Simulation summary

| compound | system | method | remark | result |
|---|---|---|---|---|
| an N vacancy near the interface of Al2O3 on GaN(0001) | 0.9 Å into the GaN from interface 2, the N face, (000-1), of GaN against Al2O3 | hybrid DFT (HSE06) | one site in one model; one charge is only metastable; this method missed its lab check | (0/-1) charge transition level above the VBM of GaN 3.86 eV |
| oxygen vacancy near the Al2SiO5/GaN(0001) interface | a-Al2SiO5 on Ga-face GaN(0001), interface 1, 0.8 Å into the a-Al2SiO5, 2 Al + 1 Ga neighbours | hybrid DFT (HSE06) | one site in one model; this method missed its lab check | (+1/0) charge transition level above the VBM of GaN 2.73 eV; (+1/0) charge transition level below the CBM of GaN 0.48 eV; ε(+1/0) − E_VBM, a-Al2SiO5 3.53 eV; energy from the +1/0 transition level up to the amorphous Al2SiO5 CBM 2.19 eV |
| V_Ga near the interface of SiO2 on polar GaN surfaces | GaN side of interface 1, the Ga-face (0001) of GaN facing SiO2, 0.6 Å in, 3 N and 1 O neighbours | DFT (r2SCAN) | one site in one model; one charge is only metastable; includes a wider rearrangement of the stack; the carrier is trapped on other atoms nearby; the same calculation in HSE06 missed its lab check | (+1/0) charge transition level above the VBM of GaN 3.37 eV |
| nitrogen vacancy with an added hydrogen atom near the interface of Si3N4 deposited on the polar faces of GaN | 1.2 Å deep in a-Si3N4 on Ga-face GaN (0001), interface 1 | TASK | one site in one model; a metastable level in HSE06; the same calculation in HSE06 missed its lab check | (+1/0) charge transition level above the VBM of GaN 1.39 eV |
| a Ga dangling bond (backed by three N) with Si in place of the Ga near the interface of HfO2 on GaN(0001) | 0.7 Å into the GaN from interface 1, the Ga face, (0001), of GaN against HfO2 | hybrid DFT (HSE06) | one site in one model; this method missed its lab check | (+2/+1) charge transition level above the VBM of GaN 1.99 eV; (+1/0) charge transition level above the VBM of GaN 2.67 eV |
| O on N's site with added H near the interface of pseudomorphic Al0.25Ga0.75N on GaN(0001) | 4.2 Å into the GaN from its (0001) gallium-face interface with Al0.25Ga0.75N (interface 1) | DFT (r2SCAN) | one site in one model; the passivant doesn't stay bonded at the defect; the same calculation in HSE06 missed its lab check | (+2/0) charge transition level above the VBM of GaN 1.73 eV |
| near-interface H interstitial at coherently strained Al0.5Ga0.5N on GaN(0001) | interface 1: Ga-face GaN(0001)/Al0.5Ga0.5N, 2.7 Å into GaN, coordination: 1 N (q = +1), 3 Ga (q = -1) | DFT (r2SCAN) | one site in one model; a metastable level in HSE06; its depth differs with its charge; the same calculation in HSE06 missed its lab check | (0/-1) charge transition level above the VBM of GaN 1.47 eV |